Simulation summary

r2SCAN+rVV10 predicts that the reaction BuSH → SBu* + H* (by S-H scission, on the surface's metal atoms; BuSH = butanethiol) on (2×1)-O/Mo(110) with 1/2 ML of O at 3-fold sites (1.12 nm² supercell) has a q$_{Bader}$ of the reacting Mo atom at the transition state of 0.48 e, a q$_{Bader}$ of the reacting S atom at the transition state of -0.22 e and a q$_{Bader}$ of the reacting H atom at the transition state of 0.00 e.
r2SCAN+rVV10 predicts that the ligand transfer O* + CF4 → O-CF3* + F*, which hands F to a top Mo atom (originally bonded to 6 O) on MoO$_3$(010) (α phase, bare surface) (1.29 nm² surface cell) (remark: the slab may be too thin) has a q$_{Bader}$(Mo, reacting atom) at the TS of 2.84 e, a q$_{Bader}$(O, reacting atom) at the TS of -0.80 e, a q$_{Bader}$(C, reacting atom) at the TS of 2.58 e and a q$_{Bader}$(F, reacting atom) at the TS of -0.66 e.